First-principles data

Compound	Symmetry	Case	Theory	Result
tantalum nickel silicide (Ta8NiSi3)	No. 89	-	DFT-PBEsol	elastic constant C33 395.7 GPa; elastic constant C44 147.5 GPa; Poisson's ratio (Hill average) 0.257; longitudinal speed of sound in a polycrystal 5.375 km/s; transverse speed of sound in a polycrystal 3.072 km/s; elastic Debye temperature 406.1 K
Ti2TaGe3	P2/m	-	HSE12+SOC	volume 15.8 Å³/atom
rubidium lithium tin chloride (RbLiSnCl6)	No. 149	-0.8% (0001) biaxial strain	DFT-PBEsol	lowest optical phonon at the zone centre (negative if imaginary) 47.91 cm⁻¹
NaLi2SeCl	I4mm	-	SCAN+rVV10	mean electron effective mass 0.43 m_e